Calculated properties

Crystal	Space group	System	Method	Remark	⁹¹Zr quadrupole coupling constant C$_{Q}$ [MHz]	Voronoi atomic spin population ρ [electrons]
monoclinic ZrO2	P21/c	F on O's site next to Ga on Zr's site, charge +1, spin 1/2, on the O site with 3 Zr at a mean 2.09 Å, about C1 symmetry, nucleus: Zr with 7 O at 2.03 to 2.30 Å, 2.3 Å from the atom with the most spin	PBEsol on HSE06 geometries	a lower, rearranged state exists	-23.5	-0.010